AuCd2AlS4 (I-42m); AM05; formation enthalpy: -0.6 eV atom⁻¹
SrCa4CdSe6 (C2/m); HISS+SOC; calculated Eg: 3.2 eV